First-principles data

a mean-field microkinetic model on r2SCAN+rVV10//rev-vdW-DF2 (worse than guessing on published processes) run on thermal ALD of CoAl on Al/Co-terminated CoAl(110) from Co(CH2CHCH2)(CO)3, then Al(CH3)2Cl, then H2, doses: 10 Pa for 2 s then 100 Pa for 10 s then 100 Pa for 10 s, with 5 s purges (remark: this model missed its lab check; growth from the precursor alone may be false; the model has no sink for the precursor's carbon, so any that stays limits growth; the slab's lower magnetic state isn't used) finished: lowest deposition temperature within the ALD window, scanned from 50 to 400 °C = 150 °C